Computed values

- tetragonal ZnCu<sub>2</sub> [#139]: GGA-PBEsol density of electronic states g(E) within roughly 0.2 eV on either side of the Fermi level 0.282 states/eV per atom